## NiTcSb2O6 (space group C2/c)
Boltzmann equation in r2SCAN+U results
share of the lattice thermal conductivity that is tunnelling between modes at 300 K by the Boltzmann equation in r2SCAN+U: 7.91 %
mean width of the phonons, as a share of their frequency, at 300 K by the Boltzmann equation in r2SCAN+U: 2.04 %